Simulation summary

* W(cyclo[CCHCHCHCH])Cp adsorbed on W(110): optB88-vdW//rev-vdW-DF2 (remark: the same calculation in rev-vdW-DF2 missed its lab check) reaction energy of formation from solid tungsten, gaseous CH4 and gaseous H2 8.37 eV
* Mo(CO)2(a) → Mo(CO)(a) + CO(a) on the molybdenum (321) surface: optB88-vdW//rev-vdW-DF2 (remark: the same calculation in rev-vdW-DF2 missed its lab check; the saddle has no imaginary mode on a rigid slab) activation barrier relative to the adsorbed reactant 0.62 eV